crystal	space group	method	formation energy [eV per atom]
MnPdAuAl	F-43m	DFT (r2SCAN)	-0.5